With HSE06, we obtain for Mo6S8U (R-3) a highest spin moment of any atom of 2.078 Bohr magnetons.
Calculations on V substituting for Sn in 2H-SnS2 (P-3m1) (1 in 9) with rev-vdW-DF2 yield a highest spin moment of any atom of 0.971 Bohr magnetons.